{"compound": "AlScN₂", "space_group": "R3m, No. 160", "system": "lattice parameters set to GaAlN₂ values", "method": "DFT-PBEsol", "mean distance to the nearest neighbour [Å]": 1.882, "mean distance from the Sc site to its 4 nearest neighbours [Å]": 1.978}
{"compound": "GaCa₃O", "space_group": "Pm-3m, No. 221", "system": "biaxially strained by +1.6% in the (001) plane, cell otherwise fixed", "method": "DFT-r2SCAN", "mean distance to the nearest neighbour [Å]": 2.605, "shortest distance from Ga to its first shell of neighbours [Å]": 3.403, "longest distance from Ga to its first shell of neighbours [Å]": 3.430}
{"compound": "AlGaInN₃", "space_group": "P3m1, No. 156", "system": "uniaxially strained by +2% along [0001], zero transverse strain", "method": "DFT-r2SCAN", "mean distance to the nearest neighbour [Å]": 1.959, "shortest distance from In to its first shell of neighbours [Å]": 2.099, "longest distance from In to its first shell of neighbours [Å]": 2.219}
{"compound": "Ag₃CaGe", "space_group": "P4mm, No. 99", "system": "lattice parameters set to CaPd₃Ge values", "method": "DFT-r2SCAN", "mean distance to the nearest neighbour [Å]": 2.578, "mean distance from the Ag site to its first shell of neighbours [Å]": 2.720}